{"compound": "Sc2Co3Si5", "space_group": "C2/c, No. 15", "method": "r2SCAN", "remark": "the magnetic order is undecided", "largest atomic magnetic moment [μB]": 0.49, "μ_0M_s [T]": 0.00, "Fermi-level spin polarization magnitude [%]": 0.00, "energy gain of the FM state over the most stable alternative spin configuration [meV per magnetic atom]": -3}
{"compound": "La2MgO2", "space_group": "I4/mmm, No. 139", "method": "r2SCAN", "largest atomic magnetic moment [μB]": 0.28, "μ_0M_s [T]": 0.00, "Fermi-level spin polarization magnitude [%]": 0.00, "energy gain of the FM state over the most stable alternative spin configuration [meV per magnetic atom]": -10}
{"compound": "La3O3(O2)2", "space_group": "C2/m, No. 12", "method": "r2SCAN", "remark": "the magnetic order is undecided", "largest atomic magnetic moment [μB]": 0.37, "μ_0M_s [T]": 0.08, "energy gain of the FM state over the most stable alternative spin configuration [meV per magnetic atom]": 0.0}
{"compound": "Co21Cu6Al25Ge2", "space_group": "R-3m, No. 166", "method": "r2SCAN", "remark": "the magnetic order is undecided", "largest atomic magnetic moment [μB]": 0.96, "μ_0M_s [T]": 0.24, "Fermi-level spin polarization magnitude [%]": 9}
{"compound": "FePt4Cd", "space_group": "P4/mmm, No. 123", "method": "r2SCAN", "remark": "the magnetic order is undecided", "largest atomic magnetic moment [μB]": 3.41, "μ_0M_s [T]": 0.52, "Fermi-level spin polarization magnitude [%]": 31, "energy gain of the FM state over the most stable alternative spin configuration [meV per magnetic atom]": 0.0}
{"compound": "GdBeBO4", "space_group": "P1", "method": "r2SCAN", "remark": "the magnetic order is undecided", "largest atomic magnetic moment [μB]": 6.87, "μ_0M_s [T]": 0.00, "energy gain of the FM state over the most stable alternative spin configuration [meV per magnetic atom]": -1}
{"compound": "Ca2CoMoO6", "space_group": "P21/c", "method": "r2SCAN+U", "largest atomic magnetic moment [μB]": 2.60, "μ_0M_s [T]": 0.00, "energy gain of the FM state over the most stable alternative spin configuration [meV per magnetic atom]": -11}
{"compound": "Ca2Mn2N3", "space_group": "C2/m, No. 12", "method": "r2SCAN", "largest atomic magnetic moment [μB]": 2.84, "μ_0M_s [T]": 0.00, "Fermi-level spin polarization magnitude [%]": 0.00, "energy gain of the FM state over the most stable alternative spin configuration [meV per magnetic atom]": -410}